- Sc2S2Se (I-4m2), (100) surface, 11.3 Å film: PBEsol ionization potential 5.70 eV
- TiSnTeSSe2, two-dimensional structure: r2SCAN ionization potential 5.79 eV
- ordered GaTe0.5Se0.5 (P63mc, #186), two-dimensional structure, 1 monolayer: r2SCAN+D3(BJ) (remark: doubtful) ionization potential 5.70 eV
- ordered In0.25Ga0.25Al0.5P (Cm, #8), (010) surface, 5.9-Å-thick slab: LAK ionization potential 5.80 eV
- ordered Hf0.5Ti0.5O2 (P21212, #18), (010) surface, 10.1-Å-thick slab: PBE ionization potential 6.75 eV
- cesium potassium tin chloride (CsKSnCl6) (F-43m, #216), (110) surface, 3.7-Å-thick slab: PBE0@PBE ionization potential 8.51 eV
- tetragonal YPO4, (110) surface, 4.9-Å-thick slab: r2SCAN+rVV10 ionization potential 7.63 eV
- Ga2AlPAs2 (P3m1, #156), (11-20) surface, 6.0-Å-thick slab: SCAN ionization potential 5.50 eV